DFT results

Compound	Case	Theory	Remark	Total carbon spin population [electrons]	Total fluorine spin population [electrons]	Total nitrogen spin population [electrons]	Total silicon spin population [electrons]
4H-carborundum	F_C-N_C complex, 4H polytype, charge +1, spin 1/2, on the hexagonal site of C and the quasi-cubic site of C, about C1 symmetry	DD-PBE0 on HSE06 geometries	this charge is never the stable one	0.26	0.05	0.00	0.69